Relaxed structures from a DFT study of Si on As's site at the Ga core of the Frank partial of vacancy type in GaAs (F-43m)

They can include metastable forms and reference structures, such as a clean host or a free molecule. Learned potentials proposed many of the starting structures, and made any amorphous part.

The defect in the dipole's cell (As307Ga308Si, charge +1), relaxed in r2SCAN:
616
Lattice="21.3215 -21.2769 -1.8854 20.0624 21.2769 1.9412 0 0 16.0337" pbc="T T T"
Ga 26.282 -11.052 0.03
As 26.282 -8.595 0.035
Ga 28.526 -7.629 0.009
As 33.058 -7.414 0.01
Ga 7.867 -6.644 0.043
Ga 35.274 -6.228 0.049
As 28.493 -5.219 0.034
Ga 24.001 -4.555 0.042
As 7.918 -4.174 0.032
Ga 30.587 -3.976 0.009
As 35.285 -3.712 0.033
Ga 10.28 -3.619 -0.032
Ga 3.357 -2.96 0.031
As 24.108 -2.121 0.039
Ga 29.529 -1.737 0.019
Ga 26.366 -1.225 0.037
As 3.502 -0.475 0.043
As 37.722 -0.354 0.05
As 19.11 -18.343 0.092
Ga 21.496 -17.582 0.094
As 21.583 -15.12 0.073
Ga 23.939 -14.344 0.061
Ga 16.947 -14.104 0.078
As 23.964 -11.882 0.051
As 16.999 -11.639 0.071
Ga 19.344 -10.952 0.066
Ga 12.431 -10.406 0.078
As 19.374 -8.501 0.063
As 12.446 -7.95 0.09
Ga 21.695 -7.761 0.053
Ga 14.814 -7.39 0.06
As 21.701 -5.314 0.053
As 14.846 -4.958 0.061
Ga 17.19 -4.325 0.068
Ga 37.643 -2.849 0.058
As 17.249 -1.905 0.091
Ga 19.564 -1.17 0.069
Ga 12.705 -0.591 0.096
Ga 14.954 2.127 0.219
As 12.6 1.742 0.874
Ga 9.467 7.567 1.786
As 7.359 6.18 1.939
As 14.088 7.672 1.923
As 9.529 10.031 1.874
As 16.306 11.036 1.949
Ga 11.669 11.353 1.906
Ga 27.458 -14.296 2.036
As 27.472 -11.794 2.041
Ga 29.682 -10.629 2.016
As 29.756 -8.165 2.031
Ga 25.141 -7.782 2.042
Ga 31.885 -6.787 2.036
As 25.133 -5.33 2.047
Ga 27.385 -4.408 2.032
As 4.509 -3.839 2.033
Ga 6.897 -3.17 2.034
Ga 34.069 -2.928 2.037
As 27.731 -1.98 2.024
Ga 23 -1.249 2.047
As 7.177 -0.656 2.024
As 34.085 -0.305 2.04
Ga 4.817 0.313 2.022
Ga 31.894 0.98 2.03
As 22.996 1.177 2.043
Ga 25.302 1.951 2.027
As 4.971 2.815 2.011
As 32.161 3.466 2.021
Ga 7.376 3.602 2.019
Ga 34.546 4.028 2.025
As 25.307 4.357 2.022
As 18.538 4.528 2.044
Ga 27.654 4.916 2.017
Ga 20.827 5.305 2.025
As 34.652 6.514 2.014
As 27.73 7.351 2.003
As 20.847 7.743 1.993
Ga 30.108 7.859 2.007
Ga 23.162 8.478 1.996
Ga 16.338 8.595 1.962
As 30.126 10.316 1.999
As 23.19 10.921 1.982
Ga 25.531 11.598 1.987
Ga 18.615 11.871 1.964
As 25.565 14.046 1.977
As 18.638 14.325 1.955
Ga 20.98 15.104 1.966
As 21.048 17.563 1.959
As 22.684 -18.409 2.103
Ga 17.943 -17.492 2.095
As 25.118 -15.152 2.068
As 18.063 -15.013 2.082
Ga 20.424 -14.281 2.078
As 20.476 -11.818 2.069
As 13.547 -11.338 2.072
Ga 22.811 -11.053 2.057
Ga 15.899 -10.718 2.074
As 22.833 -8.594 2.055
As 15.92 -8.267 2.075
As 8.961 -7.57 2.055
Ga 18.266 -7.623 2.069
Ga 11.31 -6.965 2.064
As 18.291 -5.185 2.072
As 11.326 -4.48 2.07
Ga 20.604 -4.456 2.06
As 31.869 -4.246 2.052
Ga 13.734 -4.113 2.067
As 20.693 -2.019 2.063
As 13.71 -1.717 2.076
Ga 16.087 -1.068 2.083
Ga 38.96 0.455 2.051
As 16.258 1.325 2.094
Ga 18.526 2.099 2.063
Ga 13.989 5.274 2.126
As 11.567 4.751 2.539
As 12.747 1.502 3.389
As 10.846 6.889 3.664
Ga 12.887 8.295 3.902
As 12.885 10.737 3.918
Ga 15.132 11.788 3.95
As 15.145 14.262 3.939
As 17.509 17.601 3.949
As 19.976 20.875 3.95
Ga 26.272 -11.049 4.046
As 26.278 -8.589 4.048
As 12.449 -7.938 4.045
Ga 28.509 -7.596 4.03
As 33.076 -7.454 4.041
As 28.488 -5.196 4.039
As 35.282 -3.729 4.048
Ga 3.359 -2.963 4.029
Ga 29.539 -1.699 4.026
As 3.507 -0.479 4.001
Ga 1.169 0.394 3.996
As 30.546 0.489 4.038
Ga 35.373 0.518 4.037
As 26.41 1.152 4.042
Ga 21.865 2.019 4.048
Ga 15.041 2.123 4.029
As 8.556 2.61 4.047
As 35.623 3.047 4.033
Ga 3.752 3.647 3.997
As 28.743 4.111 4.044
As 21.917 4.452 4.037
Ga 31.131 4.474 4.036
Ga 24.224 5.19 4.041
Ga 17.432 5.354 4.046
As 31.215 6.932 4.017
Ga 33.578 7.479 4.02
As 24.275 7.619 4.001
As 17.438 7.787 3.986
Ga 26.616 8.269 3.986
Ga 19.737 8.589 3.998
As 26.645 10.704 3.986
As 19.749 11.036 3.975
Ga 29.019 11.246 4
Ga 22.078 11.796 3.983
As 22.122 14.251 3.973
Ga 24.477 14.964 3.983
Ga 17.469 15.134 3.956
Ga 19.878 18.399 3.959
As 19.112 -18.345 4.102
Ga 21.498 -17.586 4.107
As 21.581 -15.123 4.086
Ga 23.937 -14.347 4.075
Ga 16.946 -14.108 4.083
As 23.959 -11.883 4.064
As 17 -11.643 4.076
Ga 19.345 -10.953 4.074
Ga 12.438 -10.393 4.061
As 19.375 -8.502 4.071
Ga 21.697 -7.761 4.061
Ga 14.813 -7.37 4.085
Ga 7.861 -6.64 4.06
Ga 35.281 -6.252 4.056
As 21.701 -5.315 4.063
As 14.837 -4.932 4.094
Ga 24 -4.554 4.052
Ga 17.187 -4.321 4.077
As 7.903 -4.167 4.064
Ga 30.542 -3.896 4.054
Ga 37.645 -2.848 4.062
As 24.109 -2.119 4.051
As 17.251 -1.901 4.069
Ga 19.565 -1.162 4.057
Ga 26.368 -1.224 4.058
Ga 12.711 -0.785 4.136
As 37.718 -0.353 4.054
Ga 8.251 0.107 4.148
As 19.566 1.267 4.092
As 15.168 4.519 4.087
Ga 10.271 -3.644 4.177
Ga 11.026 3.093 4.252
As 10.357 -1.225 4.816
Ga 28.626 1.821 4.8
Ga 9.555 7.323 5.789
As 9.598 9.874 5.832
As 7.348 6.142 5.902
As 13.99 7.544 5.937
Ga 11.677 11.317 5.924
Ga 27.493 -14.318 6.048
As 27.487 -11.81 6.037
Ga 29.714 -10.675 5.957
As 29.774 -8.195 6.004
Ga 31.886 -6.783 6.038
Ga 27.391 -4.394 6.046
As 31.889 -4.26 6.045
As 4.473 -3.855 6.042
As 27.747 -1.965 6.046
As 34.137 -0.331 6.049
Ga 4.67 0.334 6.031
Ga 31.946 0.872 6.041
Ga 25.229 1.912 6.038
As 4.955 2.817 6
As 32.159 3.409 6.03
Ga 7.377 3.594 6.019
Ga 34.533 4.02 6.035
As 25.347 4.34 6.028
Ga 27.677 5.057 6.024
Ga 20.81 5.294 6.042
As 34.651 6.508 6.027
As 27.715 7.453 6.012
As 20.858 7.735 5.999
Ga 30.111 7.879 6.015
Ga 16.25 8.527 5.98
Ga 23.171 8.479 6.003
As 30.134 10.332 6.008
As 23.19 10.92 5.99
As 16.28 10.989 5.96
Ga 25.536 11.579 5.997
Ga 18.594 11.847 5.975
As 25.565 14.033 5.99
As 18.628 14.308 5.963
Ga 20.973 15.095 5.972
As 21.048 17.557 5.963
As 22.695 -18.408 6.115
Ga 17.941 -17.49 6.102
As 25.137 -15.152 6.076
As 18.061 -15.011 6.09
Ga 20.42 -14.28 6.087
As 20.474 -11.816 6.078
As 13.537 -11.317 6.078
Ga 22.808 -11.049 6.068
Ga 15.897 -10.731 6.08
As 22.834 -8.59 6.065
As 15.922 -8.285 6.077
Ga 25.141 -7.774 6.052
As 8.975 -7.578 6.062
Ga 18.264 -7.628 6.076
Ga 11.359 -7.094 6.078
As 25.138 -5.323 6.055
As 18.285 -5.191 6.078
As 11.412 -4.666 6.085
Ga 20.596 -4.461 6.067
Ga 13.746 -4.009 6.102
Ga 6.84 -3.172 6.065
Ga 34.082 -2.938 6.054
As 20.667 -2.027 6.07
As 13.86 -1.564 6.143
Ga 22.979 -1.258 6.056
Ga 16.208 -1.025 6.089
As 6.928 -0.641 6.085
Ga 38.968 0.452 6.06
As 22.95 1.167 6.051
As 16.058 1.379 6.136
Ga 18.391 2.115 6.081
As 18.509 4.541 6.071
Ga 13.892 5.09 6.073
As 12.108 3.444 6.384
As 10.387 -1.19 7.343
Ga 28.626 1.823 7.272
As 10.704 6.864 7.845
Ga 12.822 8.212 7.937
As 12.871 10.679 7.935
Ga 26.285 -11.05 8.045
As 26.287 -8.592 8.049
Ga 28.534 -7.629 8.021
As 28.503 -5.219 8.036
As 7.918 -4.175 8.049
Ga 30.544 -3.897 8.038
Ga 10.281 -3.62 7.986
Ga 3.358 -2.96 8.047
Ga 26.365 -1.218 8.03
Ga 8.337 0.202 7.965
Ga 1.167 0.396 8.036
As 30.544 0.489 8.04
As 26.41 1.157 8.035
As 8.587 2.818 8.047
As 35.623 3.044 8.039
Ga 3.772 3.648 8.006
As 28.742 4.117 8.011
As 21.925 4.45 8.041
Ga 31.131 4.476 8.02
Ga 24.229 5.189 8.015
As 31.214 6.934 8.018
Ga 33.574 7.494 8.024
As 24.272 7.618 8.013
As 17.445 7.787 7.983
Ga 26.613 8.266 8.034
Ga 19.742 8.586 7.993
As 26.642 10.699 8.013
As 19.749 11.033 7.981
Ga 29.013 11.243 8.01
Ga 15.112 11.768 7.957
Ga 22.075 11.791 7.991
As 22.113 14.244 7.981
As 15.142 14.251 7.952
Ga 24.463 14.953 7.988
Ga 17.467 15.131 7.964
As 17.508 17.601 7.956
Ga 19.884 18.401 7.965
As 20.001 20.878 7.957
As 19.111 -18.343 8.108
Ga 21.497 -17.582 8.111
As 21.583 -15.119 8.09
Ga 23.94 -14.343 8.077
Ga 16.947 -14.104 8.094
As 23.967 -11.88 8.067
As 16.999 -11.639 8.087
Ga 19.344 -10.952 8.082
Ga 12.431 -10.406 8.095
As 19.374 -8.501 8.08
As 12.446 -7.951 8.107
Ga 21.695 -7.759 8.07
Ga 14.813 -7.39 8.077
As 33.07 -7.441 8.051
Ga 7.867 -6.645 8.061
Ga 35.28 -6.25 8.07
As 21.699 -5.313 8.07
As 14.846 -4.957 8.079
Ga 23.997 -4.552 8.056
Ga 17.19 -4.324 8.085
As 35.282 -3.728 8.068
Ga 37.646 -2.849 8.073
As 24.108 -2.117 8.059
As 17.25 -1.904 8.108
Ga 29.54 -1.7 8.055
Ga 19.565 -1.168 8.086
Ga 12.705 -0.593 8.113
As 3.502 -0.475 8.059
As 37.72 -0.354 8.066
Ga 35.374 0.516 8.062
As 19.571 1.262 8.055
Ga 21.869 2.017 8.057
As 15.108 4.537 8.118
Ga 17.388 5.357 8.08
Ga 14.955 2.129 8.235
Ga 10.726 4.354 8.163
As 12.601 1.741 8.887
Ga 9.469 7.567 9.804
As 14.086 7.675 9.944
As 9.531 10.027 9.893
Ga 11.677 11.341 9.93
Ga 29.682 -10.627 10.031
As 29.756 -8.163 10.048
Ga 27.387 -4.411 10.036
As 31.87 -4.244 10.043
As 4.509 -3.839 10.05
As 7.177 -0.656 10.041
Ga 4.817 0.313 10.038
Ga 31.894 0.98 10.047
As 4.971 2.815 10.028
As 32.161 3.465 10.039
Ga 7.376 3.602 10.035
Ga 34.546 4.028 10.04
As 25.306 4.357 10.04
Ga 27.654 4.915 10.038
Ga 20.827 5.305 10.043
As 7.36 6.18 9.956
As 34.652 6.514 10.029
As 27.73 7.35 10.023
As 20.846 7.743 10.01
Ga 30.107 7.859 10.024
Ga 23.162 8.478 10.014
Ga 16.337 8.594 9.981
As 30.126 10.316 10.016
As 23.189 10.921 9.999
As 16.305 11.035 9.969
Ga 25.53 11.597 10.006
Ga 18.614 11.87 9.982
As 25.565 14.046 9.995
As 18.638 14.324 9.973
Ga 20.98 15.104 9.983
As 21.049 17.563 9.975
As 22.683 -18.409 10.12
Ga 17.943 -17.491 10.111
As 25.118 -15.151 10.084
As 18.063 -15.013 10.098
Ga 20.424 -14.281 10.095
Ga 27.459 -14.296 10.052
As 20.476 -11.817 10.085
As 27.472 -11.793 10.057
As 13.546 -11.34 10.088
Ga 22.811 -11.052 10.073
Ga 15.898 -10.718 10.091
As 22.834 -8.594 10.07
As 15.92 -8.267 10.092
Ga 25.142 -7.782 10.055
As 8.96 -7.571 10.072
Ga 18.266 -7.623 10.085
Ga 11.309 -6.966 10.081
Ga 31.886 -6.783 10.062
As 25.134 -5.331 10.055
As 18.291 -5.185 10.09
As 11.326 -4.481 10.088
Ga 20.604 -4.455 10.078
Ga 13.733 -4.112 10.085
Ga 6.897 -3.171 10.051
Ga 34.07 -2.927 10.074
As 20.693 -2.019 10.081
As 27.73 -1.983 10.053
As 13.711 -1.716 10.093
Ga 23 -1.249 10.066
Ga 16.087 -1.067 10.099
As 34.085 -0.304 10.058
Ga 38.961 0.455 10.069
As 22.996 1.177 10.063
As 16.257 1.326 10.111
Ga 25.302 1.951 10.052
Ga 18.525 2.099 10.081
As 18.537 4.529 10.062
Ga 13.989 5.277 10.146
As 11.567 4.751 10.556
As 12.745 1.503 11.403
As 10.847 6.888 11.682
Ga 12.888 8.295 11.929
As 12.885 10.737 11.945
Ga 28.503 -7.596 12.043
As 28.483 -5.195 12.043
Ga 3.358 -2.963 12.046
Ga 26.368 -1.231 12.046
As 3.507 -0.479 12.017
Ga 1.169 0.394 12.013
Ga 15.04 2.123 12.046
As 35.623 3.049 12.048
Ga 3.751 3.647 12.013
As 31.214 6.929 12.034
Ga 33.577 7.476 12.037
As 24.275 7.618 12.018
As 17.437 7.787 12.005
Ga 26.617 8.264 12.006
Ga 19.736 8.589 12.015
As 26.645 10.7 12.005
As 19.749 11.037 11.993
Ga 29.018 11.245 12.017
Ga 15.132 11.789 11.972
Ga 22.077 11.796 12
As 15.144 14.262 11.966
As 22.122 14.252 11.99
Ga 24.477 14.964 12
Ga 17.469 15.135 11.974
As 17.509 17.601 11.965
Ga 19.878 18.399 11.973
As 19.976 20.875 11.965
As 19.111 -18.344 12.119
Ga 21.497 -17.586 12.124
As 21.581 -15.123 12.102
Ga 23.936 -14.348 12.092
Ga 16.945 -14.11 12.1
As 23.957 -11.884 12.08
As 16.999 -11.644 12.092
Ga 26.27 -11.051 12.061
Ga 19.344 -10.954 12.09
Ga 12.437 -10.396 12.077
As 26.274 -8.592 12.062
As 19.375 -8.503 12.087
As 12.448 -7.94 12.062
Ga 21.697 -7.763 12.077
Ga 14.812 -7.371 12.102
As 33.062 -7.426 12.082
Ga 7.86 -6.64 12.076
Ga 35.275 -6.23 12.077
As 21.704 -5.316 12.079
As 14.837 -4.933 12.112
Ga 24.005 -4.557 12.066
Ga 17.186 -4.321 12.094
As 7.903 -4.167 12.081
Ga 30.586 -3.971 12.084
As 35.285 -3.712 12.083
Ga 37.642 -2.848 12.077
As 24.109 -2.123 12.072
As 17.249 -1.901 12.086
Ga 29.527 -1.736 12.054
Ga 19.563 -1.163 12.075
As 37.721 -0.352 12.07
As 30.569 0.449 12.06
Ga 35.377 0.521 12.056
As 26.414 1.147 12.064
As 19.565 1.267 12.11
Ga 21.865 2.018 12.068
As 8.555 2.61 12.063
As 28.748 4.089 12.056
As 15.167 4.519 12.106
As 21.917 4.452 12.054
Ga 31.132 4.471 12.055
Ga 24.224 5.189 12.059
Ga 17.432 5.354 12.064
Ga 10.27 -3.644 12.194
Ga 12.711 -0.784 12.152
Ga 8.25 0.107 12.165
Ga 11.025 3.094 12.268
As 10.356 -1.224 12.833
Ga 28.642 1.792 12.815
Ga 9.555 7.323 13.806
As 7.347 6.142 13.919
As 9.595 9.88 13.853
Ga 11.668 11.331 13.948
Ga 29.706 -10.669 13.975
As 29.767 -8.186 14.022
Ga 4.669 0.334 14.048
As 4.954 2.817 14.017
As 32.156 3.401 14.047
Ga 7.376 3.594 14.035
As 25.347 4.336 14.045
Ga 27.683 5.034 14.041
As 34.649 6.505 14.043
As 27.718 7.436 14.029
As 13.991 7.543 13.959
As 20.858 7.735 14.016
Ga 30.111 7.875 14.032
Ga 16.251 8.529 13.999
Ga 23.171 8.479 14.02
As 30.133 10.329 14.024
As 23.19 10.92 14.007
As 16.281 10.991 13.981
Ga 25.536 11.579 14.013
Ga 18.594 11.849 13.993
As 25.565 14.033 14.007
As 18.628 14.31 13.981
Ga 20.972 15.096 13.989
As 21.046 17.558 13.98
As 22.694 -18.409 14.132
Ga 17.941 -17.49 14.12
As 25.136 -15.153 14.093
As 18.06 -15.011 14.107
Ga 20.42 -14.28 14.104
Ga 27.491 -14.317 14.065
As 20.473 -11.817 14.095
As 27.484 -11.81 14.054
As 13.536 -11.319 14.095
Ga 22.807 -11.051 14.085
Ga 15.897 -10.732 14.096
As 22.831 -8.593 14.082
As 15.921 -8.286 14.094
Ga 25.139 -7.78 14.069
As 8.974 -7.578 14.078
Ga 18.264 -7.629 14.092
Ga 11.359 -7.094 14.094
Ga 31.821 -6.698 14.056
As 25.137 -5.33 14.071
As 18.287 -5.193 14.095
As 11.412 -4.666 14.101
Ga 20.599 -4.462 14.083
Ga 27.395 -4.416 14.063
Si 31.861 -4.153 14.063
Ga 13.745 -4.009 14.118
As 4.472 -3.854 14.059
Ga 6.838 -3.171 14.082
Ga 34.007 -2.944 14.071
As 20.666 -2.028 14.086
As 27.732 -1.987 14.063
Ga 22.978 -1.261 14.072
Ga 16.207 -1.026 14.106
As 6.927 -0.641 14.101
As 34.16 -0.334 14.066
Ga 38.969 0.453 14.076
Ga 31.972 0.856 14.057
As 22.952 1.164 14.068
Ga 25.231 1.909 14.055
Ga 18.39 2.114 14.098
Ga 34.531 4.016 14.052
As 18.508 4.54 14.088
Ga 13.892 5.089 14.091
Ga 20.81 5.294 14.059
As 13.858 -1.564 14.16
As 16.057 1.378 14.153
As 12.108 3.442 14.399
Ga 28.642 1.794 15.291
As 10.386 -1.189 15.36
As 10.705 6.865 15.862
Ga 8.336 0.202 15.981
As 26.415 1.152 16.048
Ga 3.771 3.648 16.023
As 28.747 4.096 16.032
Ga 31.133 4.472 16.035
Ga 24.23 5.188 16.031
As 31.213 6.931 16.035
Ga 33.574 7.491 16.041
As 24.273 7.617 16.029
As 17.446 7.786 15.999
Ga 12.819 8.215 15.954
Ga 26.615 8.262 16.047
Ga 19.743 8.586 16.009
As 12.869 10.689 15.951
As 26.642 10.696 16.027
As 19.75 11.033 15.998
Ga 29.013 11.242 16.027
Ga 15.112 11.778 15.974
Ga 22.076 11.791 16.007
As 22.113 14.245 15.998
As 15.139 14.26 15.969
Ga 24.463 14.954 16.004
Ga 17.465 15.135 15.981
As 17.507 17.604 15.973
Ga 19.882 18.401 15.982
As 20.001 20.879 15.973
Ga 1.166 0.396 16.052
As 30.568 0.45 16.052
Ga 35.377 0.519 16.076
As 19.571 1.261 16.071
Ga 21.868 2.016 16.071
As 8.586 2.818 16.063
As 35.623 3.046 16.057
As 21.925 4.449 16.057
As 15.109 4.533 16.135
Ga 17.387 5.356 16.097
Ga 10.726 4.349 16.179
